At the r2SCAN level, SiPN3 [No. 31] shows a shear modulus of 117 GPa and a Young's modulus of 279 GPa.
According to r2SCAN, Ta5Al3B [No. 193] has a shear modulus of 138 GPa and a Young's modulus of 336 GPa.
At the r2SCAN level, Ti3NbIn2C2 [No. 156] shows a shear modulus of 106 GPa and a Young's modulus of 257 GPa.
According to r2SCAN+U, Li4Cr5Ti3O16 [P2/m] has a shear modulus of 78 GPa and a Young's modulus of 197 GPa.
According to r2SCAN+U, Mn2VO5 [No. 12] has a shear modulus of 27 GPa and a Young's modulus of 71 GPa.
At the r2SCAN+rVV10 level, thoreaulite (SnTa2O6) shows a shear modulus of 73 GPa and a Young's modulus of 185 GPa.
At the r2SCAN level, MgHg2CdS4 [I-42m] shows a shear modulus of 16 GPa and a Young's modulus of 45 GPa.
At the r2SCAN level, Gd2CoSn6 [No. 65] shows a shear modulus of 43 GPa and a Young's modulus of 107 GPa.
According to r2SCAN, Th2Cu7Al3 [No. 10] has a shear modulus of 63 GPa and a Young's modulus of 161 GPa.
At the r2SCAN level, ZrSnO3 [No. 148] shows a shear modulus of 20 GPa and a Young's modulus of 48 GPa.
According to r2SCAN, Zr6PtSb2 [No. 189] has a shear modulus of 65 GPa and a Young's modulus of 166 GPa.
At the r2SCAN+rVV10 level, GeNbTe6 [No. 6] shows a shear modulus of 16 GPa and a Young's modulus of 41 GPa.
At the r2SCAN level, CaScBi [No. 139] shows a shear modulus of 31 GPa and a Young's modulus of 76 GPa.
According to r2SCAN+rVV10, Sr2N [R-3m] has a shear modulus of 11 GPa and a Young's modulus of 30 GPa.
According to r2SCAN+rVV10, Ge2Sb2S5 [No. 164] has a shear modulus of 19 GPa and a Young's modulus of 46 GPa.
According to r2SCAN, Gd3Sb5O12 [No. 217] has a shear modulus of 45 GPa and a Young's modulus of 110 GPa.
At the r2SCAN level, Cu2AlBSe4 [I-4] shows a shear modulus of 40 GPa and a Young's modulus of 104 GPa.
According to PBEsol, PaPb3 [No. 221] has a shear modulus of 29 GPa and a Young's modulus of 77 GPa.
At the r2SCAN+rVV10 level, Hg3SeF4 [No. 9] shows a shear modulus of 9 GPa and a Young's modulus of 25 GPa.
At the r2SCAN level, CsBiO2 [No. 15] shows a shear modulus of 12 GPa and a Young's modulus of 31 GPa.
According to r2SCAN+rVV10, Cu2S3 [No. 43] has a shear modulus of 21 GPa and a Young's modulus of 54 GPa.
According to r2SCAN, SrSmGa3O7 [No. 35] has a shear modulus of 47 GPa and a Young's modulus of 124 GPa.
According to r2SCAN, Sc4Se3S [No. 221] has a shear modulus of 48 GPa and a Young's modulus of 124 GPa.
At the r2SCAN+rVV10 level, CsInI2 [No. 14] shows a shear modulus of 5 GPa and a Young's modulus of 13 GPa.
At the r2SCAN level, Gd2Mn2C3 [No. 12] shows a shear modulus of 72 GPa and a Young's modulus of 183 GPa.
At the r2SCAN level, Ni3Cd2In [No. 191] shows a shear modulus of 45 GPa and a Young's modulus of 118 GPa.
At the r2SCAN level, Sc4V2O9 [P-3c1] shows a shear modulus of 88 GPa and a Young's modulus of 229 GPa.
At the r2SCAN+U level, Cu2Co(AsO4)2 [No. 2] shows a shear modulus of 37 GPa and a Young's modulus of 94 GPa.
At the r2SCAN level, TiAuAl [No. 194] shows a shear modulus of 63 GPa and a Young's modulus of 164 GPa.
At the r2SCAN level, CuCoO2 delafossite shows a shear modulus of 78 GPa and a Young's modulus of 207 GPa.
According to r2SCAN, Zr2AsTe [R3m] has a shear modulus of 54 GPa and a Young's modulus of 138 GPa.
At the r2SCAN+U level, GaV2O6 [No. 8] shows a shear modulus of 63 GPa and a Young's modulus of 164 GPa.